Crystal	Space group	Case	Method	Remark	Result	observed
Ge9C	R3m	Al substituting for Ge (site 8 of 9), 1 in 36	DFT-r2SCAN	-	electronic density of states near the Fermi level (within about 0.4 eV) 0.100 states/eV per atom	-
monoclinic Zr2Ta2WC5	C2/m	titanium incorporated on the zirconium sublattice, 1 of 6 replaced	DFT-HSE06	-	electronic density of states near the Fermi level (within about 0.4 eV) 0.179 states/eV per atom	-
tetragonal AuCu2 (001)	I41/amd	11.5 Å thin film	v2-sregTM	-	WF 4.85 eV	-
monoclinic Zr3Ti2NbNi9	Cm	-	DFT-r2SCAN	-	E_f -0.25 eV per atom	-
orthorhombic PdZn5 (010)	Amm2	5.6 Å thin film	DFT-r2SCAN	-	computed energy band gap 0.00 eV	-
monoclinic Ti8PdSi2Sb4	C2	neutral vacant silicon site, 30-atom host supercell, chemical potentials taken from the elemental phases	r2SCAN+D3(BJ)-ATM	-	formation energy 4.34 eV	-
monoclinic ScSbSe2Te	Cm	two-dimensional (2D) nanosheet, thickness 1 layer	PET-OMat-S+D3(BJ) (machine-learned potential)	-	cleavage energy 0.39 J/m²	-
monoclinic TiW3O8	P2	-	DFT-r2SCAN	-	mean bond length at the W site for 6-fold coordination 2.016 Å; mean bond length at the Ti site for 6-fold coordination 2.005 Å	-
orthorhombic Cd2HgTe3 (100)	Cmc21	13.8 Å thin film	r2SCAN+rVV10	-	EA 4.03 eV	-
Pt11Al5	P2/m	neutral Al vacancy (next to 2 Al and 10 Pt), 32-atom cell	DFT-r2SCAN	-	average displacement of first-nearest-neighbor atoms away from the defect site -0.018 Å; maximum host-atom displacement 0.177 Å	-
tetragonal RuIr4 (100)	I4/m	15.1 Å thin film	DFT-r2SCAN	-	electronic density of states near the Fermi level (within about 0.2 eV) 1.059 states/eV per atom	-
rock salt yttrium nitride	Fm-3m	-	AM05	doubtful: the gap is so narrow that the bands may be crossed or inverted	computed energy band gap 0.09 eV	band gap 1.5 eV